Simulation summary

1. Mg16GeC7 (space group #225): r²SCANh computed band gap with spin-orbit coupling 0.62 eV, density 2.66 g/cm³, energy above competing phases 216 meV/atom
2. ScTi2Pb (space group Cmcm): r²SCAN energy of formation -0.33 eV/atom